Q: What does HSE06-D3(BJ) on r2SCAN+rVV10 geometries give for a bilayer of GaSe-type GaInS2 (S-Ga-In-S from the bottom) on GaSe midway between AbbA BaaB and AbbA CbbC stacking (anion positions in capital letters, lowest plane first, strained to remove the lattice mismatch) (remark: not checked against measurements)?
A: The electrostatic potential step (vacuum above minus below) is -399.5 mV.